First-principles data

* trigonal In3As2Sb [P-3m1, no. 164]: DFT (r2SCAN) a-axis lattice constant 4.064 angstrom, unit-cell edge length c 10.38 angstrom, crystal density 6.889 g/cm³, average nearest-neighbor distance 2.860 angstrom
* trigonal ordered HfSnS3.5Se0.5 [P3m1, no. 156]: vdW-DF3-opt2 (remark: doubtful: it includes the strain energy of another functional's geometry) enthalpy of formation -1.09 eV per atom
* Ti3O [R32], at 8 GPa: DFT (r2SCAN) volumetric strain -4.348 %
* TiWCo9Cu [R3m], +1.5% uniaxial strain along [1-100], other dimensions held: DFT (r2SCAN) (remark: doubtful) calculated band gap 0.00 eV
* InAgO [Cmme]: r²SCAN+rVV10 D(E) averaged from about 0.2 eV below to about 0.2 eV above E_F 0.102 states/eV per atom
* trigonal ordered HfTaS0.5Se3.5 [P3m1, no. 156]: OFR2 D(E) averaged from about 0.4 eV below to about 0.4 eV above E_F 0.360 states/eV per atom
* VHf2TaSi4 [Pmmm]: DFT (r2SCAN) mean atomic volume 15.7 Å³ per atom
* Cs2MoI6 [P-3m1]: SevenNet-0 (machine-learned potential) enthalpy of formation -1.01 eV per atom
* orthorhombic Bi2SrS4 [Cmcm, no. 63]: DFT-PBEsol calculated band gap 0.93 eV
* orthorhombic TaYN2O [Fmmm, no. 69]: DFT (r2SCAN) hole conductivity effective mass (directional harmonic mean) 0.360 m_0
* hexagonal WTeO6 [P6/mmm, no. 191]: SCAN (remark: doubtful: it includes the strain energy of another functional's geometry) energy per atom referenced to the Cmmm atomic arrangement 11.71 meV/atom
* monoclinic ordered NbV3Si0.5Ge1.5 [C2, no. 5]: MACE-MPA-0 (machine-learned potential) B_0 166 GPa
* trigonal GaRuCr [P3m1, no. 156]: MS2 (remark: doubtful: it includes the strain energy of another functional's geometry) enthalpy of formation -0.14 eV per atom
* tetragonal AgNa2CsO2 [I4/mmm, no. 139]: MACE-MPA-0 (machine-learned potential) minimum optical phonon frequency ω_min at the Γ point (imaginary modes negative) 25.16 cm-1
* monoclinic NiFe5Co4 [P2/m, no. 10]: DFT-PBEsol crystal density 8.720 g/cm³, average nearest-neighbor distance 2.408 angstrom, a-axis lattice constant 4.034 angstrom, b lattice parameter 2.720 angstrom, unit-cell edge length c 10.01 angstrom, β (conventional cell) 95.74 °
* monoclinic Co7Na4O16 [P21, no. 4]: DFT (r2SCAN) B_0 120 GPa